Simulation summary

Q: What does HSE06 give for interstitial oxygen close to the interface of SiO₂ with the (11̄00) face of 4H-SiC (0.1 Å from interface 2 in a-SiO₂, bonded to 3 Si for q = +2 and to 2 Si for q = -2) (remark: one site in one model; the defect moves or rebonds away from this site)?
A: The total spin magnetization in charge state +1 is 1 μB, the shortest bond length of the O atom, to Si, charge state +1 is 1.707 Å, the partial charge of the oxygen atom from intrinsic atomic orbitals, charge state +1 is -0.80 e and the Hirshfeld spin on the main spin-bearing atom, C, q = +1 is 0.53 μB.